Computed values

With r2SCAN, we obtain for V_O defect in the interface region of HfO2 on GaN(0001) (4.8 Å into amorphous HfO2 from interface 1 (Ga face, (0001), of GaN), site bonded to 4 Hf) (remark: one site in one model; shallow levels aren't counted; includes a wider rearrangement of the stack; a lower structure may be missing) a stable charge across the gap of GaN of 2 e.

With HISS, we obtain for an N dangling bond (backed by three Ga) with added OH near the interface of Al2O3 on GaN(0001) (1.3 Å from the Al2O3/N-face GaN(000-1) interface (interface 2), on the GaN side) (remark: one site in one model; shallow levels aren't counted; a lower structure may be missing; its depth differs with its charge) a stable charge across the gap of GaN of 0.00 e.